compound, symmetry, case, lab value, functional, remark, result
added Nb atom in a-SiCN:H (H content 39 at.%), -, mean over cells' lowest sites, -, DD-PBE0 on r²SCAN geometries, not checked against measurements; the glass is a bond-switching model, E(2+/3+) - E_VBM 0.60 eV; E(+/2+) - E_VBM 1.78 eV; E(0/+) - E_VBM 2.62 eV
alpha-Al2O3, R-3c, B on O's site, -, r²SCAN with HSE06 band edges, the host's gap may be too narrow, E(2+/3+) - E_VBM 3.93 eV; E_CBM - E(2+/3+) 4.18 eV
Zn4SeS3, P-43m, "N on Se's site, an ordered alloy", -, DD-RSH-CAM, not converged with the cell's size; a lower state may be missing; a charge may not be stable; this method missed its lab check, E(0/+) - E_VBM 0.39 eV; E_CBM - E(0/+) 3.32 eV; E(-/0) - E_VBM 0.51 eV; E_CBM - E(-/0) 3.20 eV
rutile GeO2, -, "pair made of Al replacing Ge and Al replacing Ge, in its lowest form at each charge", -, HSEsol, not checked against measurements, E(-/0) - E_VBM 0.15 eV; pressure coefficient of the (0/-1) transition level relative to the valence band maximum -5 meV/GPa; pressure coefficient of the depth of the (0/-1) charge transition level below the conduction band edge 57 meV/GPa
free-standing GaSe monolayer with an N adatom, -, -, -, HSE06, the same atoms are lower as another defect; a charge is only barely stable; such values missed their lab check, E(0/+) - E_VBM 0.08 eV; E_CBM - E(0/+) 2.77 eV; ε(+1/0) vs. vacuum -6.23 eV
Ge4SeS3, P-1, "Cl replacing S, an ordered alloy, on the 2i site with 3 Ge neighbours at a mean 2.44 Å", -, HSE06, this method missed its lab check, E(-/+) - E_VBM 1.35 eV; E_CBM - E(-/+) 0.29 eV
wurtzite GaN, -, "pair made of Mg replacing Ga and Li replacing Ga, net spin 2 μB at charge +1 and 1 μB at charge 0", -, r²SCAN, the same atoms are lower as another defect; the spin is unsure; this method missed its lab check, E(0/+) - E_VBM 0.03 eV; E_CBM - E(0/+) 2.33 eV
O interstitial in low-density amorphous InGaZnO4 (5.24 g/cm³), -, "at a site where it rests at charge 0 as a peroxide ion, with O bonded to Ga at 1.93 Å, Zn at 2.25 Å, In at 2.48 Å, and O bonded to Zn at 2.11 Å, In at 2.15 Å, Zn at 2.38 Å", -, r²SCAN, "a learned potential made the glass; not checked against measurements, and a related check on crystals missed; one site in one model; includes a lasting rearrangement of the glass", E(2-/0) - E_VBM 0.44 eV
Ga3AlP4, P-43m, "interstitial Ag, an ordered alloy", -, DD-RSH-CAM, a lower state may be missing; less sure for a partly filled d or f shell; this method missed its lab check, E(-/+) - E_VBM 2.04 eV; E_CBM - E(-/+) 0.33 eV
wurtzite ZnO, P63mc, "Ag on Zn's site next to a vacancy of O, in its lowest form at each charge", -, HSE06, not checked against measurements, E(-/+) - E_VBM 1.69 eV; pressure coefficient of the (+1/-1) transition level relative to the valence band maximum -51 meV/GPa; pressure coefficient of the depth of the (+1/-1) charge transition level below the conduction band edge 67 meV/GPa
monoclinic HfO2, -, "pair made of Ta replacing Hf and Ba replacing Hf, net spin 1 μB at charge -2 and 2 μB at charge -3", -, r²SCAN, the spin is unsure; the pair isn't bound at some charges; one charge would lose its carrier to a band; this method missed its lab check, E(3-/2-) - E_VBM 4.77 eV; E_CBM - E(3-/2-) -0.19 eV
MgO, Fm-3m, "pair made of a Mg vacancy and Sc replacing Mg, in its lowest form at each charge", -, DD-r²SCAN, not checked against measurements, E(-/0) - E_VBM 1.86 eV; pressure coefficient of the (0/-1) transition level relative to the valence band maximum 2 meV/GPa; pressure coefficient of the depth of the (0/-1) charge transition level below the conduction band edge 63 meV/GPa
ferroelectric LiTaO3, -, Cu replacing Ta, -, DD-RSH-CAM, less sure for a partly filled d or f shell; the carriers may be the host's own; a charge may not be stable; this method missed its lab check, E(2+/4+) - E_VBM 2.02 eV; E_CBM - E(2+/4+) 4.52 eV
amorphous LaAlO3 with one added Ag atom, -, mean over cells' lowest sites, -, PBEsol on r²SCAN geometries, not checked against measurements; a learned potential made the glass, E(-/+) - E_VBM 2.63 eV
BN, F-43m, "vacancy of B, net spin 2 μB at charge -1 and 1 μB at charge -2", -, DD-r²SCAN, -, E(2-/-) - E_VBM 3.24 eV; E_CBM - E(2-/-) 3.44 eV
4H-SiC, -, "pair made of a Si antisite on the C site and O replacing C, in its lowest form at each charge", -, r²SCAN, its two charges lie on unlike sites or axes; not checked against measurements, E(0/2+) - E_VBM 1.18 eV; pressure coefficient of the (+2/0) transition level relative to the valence band maximum 6 meV/GPa; pressure coefficient of the depth of the (+2/0) charge transition level below the conduction band edge -4 meV/GPa
zinc-blende InP, F-43m, "Be on In's site next to a vacancy of P, in its lowest form at each charge", -, DD-r²SCAN, -, E(0/2+) - E_VBM 0.46 eV; pressure coefficient of the (+2/0) transition level relative to the valence band maximum -101 meV/GPa; pressure coefficient of the depth of the (+2/0) charge transition level below the conduction band edge 189 meV/GPa
diamond cubic Si, -, "pair made of substitutional Se and substitutional Sb, in its lowest form at each charge", -, r²SCAN, the pair may not be bound; one charge would lose its carrier to a band, E(+/2+) - E_VBM -0.15 eV; pressure coefficient of the (+2/+1) transition level relative to the valence band maximum -14 meV/GPa; pressure coefficient of the depth of the (+2/+1) charge transition level below the conduction band edge -4 meV/GPa
zinc-blende GaP, -, "Cr replacing Ga, in its lowest form at each charge", "GaP (F-43m): defect level above the valence band 1.13 eV (for Cr, acceptor, neutral to singly ionized (0/-), substitutional Ga site)", DD-r²SCAN, not checked against measurements, E(-/0) - E_VBM 1.08 eV; pressure coefficient of the (0/-1) transition level relative to the valence band maximum 13 meV/GPa; pressure coefficient of the depth of the (0/-1) charge transition level below the conduction band edge -31 meV/GPa
Al8SbAs7, F-43m, "B in an interstitial position, an ordered alloy", -, G₀W₀@r²SCAN + r²SCAN relaxation energies, a lower state may be missing; a charge may not be stable; not converged with the cell's size; not checked against measurements, E(0/+) - E_VBM 1.45 eV; E(-/0) - E_VBM 1.38 eV
β-Ga2O3, -, "pair made of an O vacancy and C replacing O, on the O site with 3 Ga neighbours at a mean 1.91 Å and the O site with 4 Ga neighbours at a mean 2.01 Å, net spin 0 μB at charge +2 and 1 μB at charge +1, in a metastable form at charge +2", -, DD-r²SCAN, one charge is never the lowest (negative U), E(+/2+) - E_VBM 2.38 eV; E_CBM - E(+/2+) 3.16 eV
Re on Sn's site in free-standing monolayer 1T-SnS2, -, -, -, rev-vdW-DF2, such values missed their lab check, E(+/2+) - E_VBM -0.40 eV; E_CBM - E(+/2+) 1.88 eV; ε(+2/+1) vs. vacuum -7.35 eV; E(0/+) - E_VBM 0.35 eV; E_CBM - E(0/+) 1.13 eV; ε(+1/0) vs. vacuum -6.60 eV
rhombohedral Bi2Te3, R-3m, "Ge replacing Te, on the 6c site with 3 Bi + 2 Te neighbours at a mean 3.36 Å", -, HSE06, "spin-orbit coupling matters here, and is left out; this method missed its lab check", E(2-/4+) - E_VBM 0.35 eV; E_CBM - E(2-/4+) 0.51 eV
2H-AlN, -, "pair made of Mg replacing Al and Li replacing Al, in its lowest form at each charge", -, r²SCAN, the pair may not be bound; not checked against measurements, E(2-/-) - E_VBM 1.14 eV; pressure coefficient of the (-1/-2) transition level relative to the valence band maximum -1 meV/GPa; pressure coefficient of the depth of the (-1/-2) charge transition level below the conduction band edge 43 meV/GPa